crystal	method	remark	segregation energy of the defect from the NiAl lattice interior (negative = trapped at the boundary) [eV]
migration of the complex of substitutional P and a vacancy on Ni sites along the Σ3 (112) symmetric tilt grain boundary about [1-10] in CsCl-structured NiAl	RPBE	not checked against measurements	-1.05